At the HSE level, NpHfS4 in C2/m shows a calculated least direct gap of 2.48 eV.
According to r²SCAN+rVV10 shifted to the HSE06 gap, BeBrCl in Ima2 has a refractive index at 589 nm (along a) of 1.78, a refractive index at 589 nm (along b) of 1.73 and a refractive index at 589 nm (along c) of 1.73.
According to r²SCAN+rVV10, Sr2PdPtBi4 in Amm2 has a formation energy of -0.63 eV/atom.
At the r²SCAN+U+rVV10 level, Tl2HgVCl6 in I4/m shows a nearest neighbours (V–Cl) of 2.47 Å, a nearest neighbours (Hg–Cl) of 2.60 Å and a nearest neighbours (Tl–Cl) of 3.22 Å.
At the r²SCAN level, La6CoPd3 in P2_1/c shows an electrons per atom (filled shells, Pd 4d) of 9.2 and a band centre from the Fermi level (filled shells, Pd 4d) of -3.54 eV.
At the r²SCAN+rVV10 level, NbNiTeSe in Pmna shows an interband ε2 (0.5 eV) of 29, an interband ε2 (0.75 eV) of 13, an interband ε2 (1 eV) of 12, an interband ε2 (1.25 eV) of 13, an interband ε2 (1.5 eV) of 13 and an interband ε2 (2 eV) of 15.
At the r²SCAN level, CsAuF4 in Immm shows a distance to the next valence band of 0.12 eV.
At the r²SCAN level, Zr3IrS in Cmcm shows a shear modulus of 65.9 GPa, a Young's modulus of 171 GPa, a Poisson ratio of 0.30, a density of 8.37 g/cm³, a hydrostatic bulk modulus of 140 GPa and a universal anisotropy index of 0.27.